Calculated properties

Compound & System & Theory & Remark & Ground-state QTAIM charge of O [e] & Bader charge on O in the core-hole state, including the charge of the hole [e] \\
\hline
OH-terminated amorphous HfO₂ (6.7 OH nm⁻²) & surface O atom (bonded to H and Hf, and to Zr of the adsorbate; 1.5 Å below the adsorbate-free surface's top heavy atom) beside the adsorbed product of the step O-H* + ZrCl4 → O-ZrCl3* + HCl, 0.84 nm⁻² coverage & r2SCAN on r2SCAN+rVV10 geometries & one small patch, and a learned potential made the glass; the product may have lower forms & -1.31 & -0.81 \\